First-principles data

* rhombohedral perovskite lanthanum aluminate, strontium-vacancy pair (Sr_La–v_Al): DFT-HSE06 (remark: a level of Sr_La–v_Al may be missing) complex binding energy for EF at midgap (energy released on pairing) -0.39 eV, complex binding energy for EF at the CBM (energy released on pairing) -0.39 eV
* monoclinic hafnium oxide (P2_1/c), barium-carbon pair (Ba_Hf–C_O): DFT-HSE06 (remark: the host may rearrange around Ba_Hf–C_O(+4); Ba_Hf–C_O(+4) may not be converged; the host may rearrange around C_O(+6); C_O(+6) may not be converged) complex binding energy for (Ba_Hf–C_O)^+4 formed from Ba_Hf^-2 + C_O^+6 (energy released on pairing) 4.23 eV